Simulation summary

Cd2GeSe4(101) surface (I-42m), 21.0 Å film / SCAN+rVV10 / EA 4.47 eV
KTaO3(001) surface (C2/c), 10.5 Å film / vdW-DF / EA 2.23 eV
CdZn4S4Se(100) surface (I-4m2), 7.8 Å film / HISS / EA 3.37 eV
InAl4P5(100) surface (I-4), 8.8 Å film / DFT-r2SCAN / EA 5.03 eV
ScInSnF6 (P3), ultrathin sheet, 1 layer / DFT-HSE06 (remark: doubtful) / EA 3.26 eV
ZrSe2I2 (C2/m), ultrathin sheet, 2 layers / rVV10 / EA 4.66 eV
CsNaHgF6 (P312), (11-20) surface, 5.9 Å film / DFT-PBEsol / EA 7.52 eV
Ti2Se3(10-11) surface (R-3c), 5.2 Å film / DFT-PBEsol / EA 4.71 eV